Computed values

At the DFT (r2SCAN) level, a Bi(Te) center (6-fold site) in BaCaMnTe₃ in Cmcm (on 1 of 18 sublattice sites) (remark: not the ground state) shows a cell spin magnetic moment of 29 Bohr magnetons and a maximum site-projected spin moment of 4.457 Bohr magnetons.
At the DFT-LDA level, a neutral V(Mn) center in MnSe₂O₅ in C2/c (supercell of 32 atoms) shows a cell spin magnetic moment of 13 Bohr magnetons and a maximum site-projected spin moment of 4.729 Bohr magnetons.
According to HLE16, a Cu(Cd) center in MgCdZn₂O₄ in I4̄ (on 1 of 5 sublattice sites) has a cell spin magnetic moment of 0.999 Bohr magnetons and a maximum site-projected spin moment of 0.469 Bohr magnetons.
According to M05-2X, a Ge(Sb) center in Cs₂Ba₃Cu₂Sb₂S₁₀ in P1̄ (on 1 of 4 sublattice sites) has a cell spin magnetic moment of 1 Bohr magnetons and a maximum site-projected spin moment of 0.201 Bohr magnetons.
At the LDA+U level, a neutral Ti-on-Na antisite in Na2TiF6 in P-31m (27-atom cell) shows a cell spin magnetic moment of 3 Bohr magnetons and a maximum site-projected spin moment of 0.927 Bohr magnetons.
According to DFT (PBEsol), a Pb(Na) center in CsNa₂H₃ in Immm (on 1 of 18 sublattice sites) has a cell spin magnetic moment of 1 Bohr magnetons and a maximum site-projected spin moment of 0.067 Bohr magnetons.
At the DFT (PBEsol) level, a neutral V(Zn) center (site 2 of 2) in Cd₅Zn₂S₇ in Cm (supercell of 28 atoms) (remark: doubtful: it relaxed to a cell whose proportions differ from the given one's by over 8%) shows a cell spin magnetic moment of 0.104 Bohr magnetons and a maximum site-projected spin moment of 0.025 Bohr magnetons.
At the OFR2 level, Re substituting for W in wolframite-type MgWO4 in P2/c (1 in 4) shows a cell spin magnetic moment of 1 Bohr magnetons.